DFT results

| formula | system | functional | remark | relative weight of the specified vibration in the band [%] |
|---|---|---|---|---|
| SiO<sub>2</sub>(101) (α-cristobalite, 4.9 single silanols/nm²) | band of the bend of OH bonded to Si (mixed with the Si-O stretch of OH bonded to Si; motion of the slab's own bonds; the higher in wavenumber of 2 such; one mode per cell) at the reacting site after the step Hf-O-H* + TiCl4 → Hf-O-TiCl3* + HCl (earlier: HfCl4 binds at O-H and loses Cl as HCl, then H2O replaces the grafted group's Cl with OH, releasing HCl (three times)), 1.6 nm² supercell | r2SCAN+rVV10 | the product may have lower forms | 42 |